Calculated properties

According to optB86b-vdW, Ge on the Nb site (Ge<sub>Nb</sub>) in trigonal diniobium carbide (space group P-3m1) (1/18 substitution) has an electronic DOS in a window of about ±0.4 eV centered on the Fermi energy of 0.449 states/eV per atom.